DFT results

Formula & Space group & System & Functional & Work function [eV] \\
\hline
Cr$_2$Ta$_2$C$_3$ & C2/m & (001) surface plane, nonmagnetic calculation & DFT (PBEsol) & 4.41 \\